First-principles data

Crystal; Case; Functional; Remark; Result
host O atom near the interface of a-HfO2 on a-InGaZn4O7; 3.7 Å into the amorphous HfO2 from interface 1, total charge +1, reaction: O-H → H on another O, sought towards the channel's middle; r²SCAN + harmonic transition-state theory; "one path at one site in one model; only H's modes are counted; no tunnelling; not checked against measurements"; "forward-rate isotope ratio, H over D, at T = 125 °C 3.7; forward-rate isotope ratio, H over D, at T = 400 °C 2.4; ratio of reverse rate constants for H and D, kr(H)/kr(D), at 125 °C 3.6; ratio of reverse rate constants for H and D, kr(H)/kr(D), at 400 °C 2.4"
lone cesium atom on a free-standing one-layer 1H-WS2 membrane with a small pore of two neighbouring missing S columns; at the first-order saddle point of the penetration path; r²SCAN+rVV10; -; "perpendicular distance from the mid-plane of the sheet 0.00 Å; Bader charge of Cs 0.63 e; atomic moment of cesium by Hirshfeld analysis 0.01 Bohr magnetons; net spin moment 1 Bohr magnetons; nearest-neighbour Cs–W distance 2.67 Å; nearest-neighbour Cs–S distance 3.18 Å"